DFT results

| compound | symmetry | case | method | result |
|---|---|---|---|---|
| trigonal O₆PbRaTe(11-20) surface | P312 | slab thickness = 11.0 Å | DFT-HSE06 | surface energy 0.84 J/m² |
| monoclinic Co₃Cu₅ | P2/m | - | SevenNet-l3i5 (machine-learned potential) | energy of formation 0.10 eV per atom |
| rhombohedral As₂STe₂ | R-3m | sheet, 1 monolayer | vdW-DF-cx | theoretical smallest direct gap 1.045 eV |
| orthorhombic Ag₄Zn₃Zr₂ | Fmmm | - | DFT-PBEsol | energy of formation -0.22 eV per atom |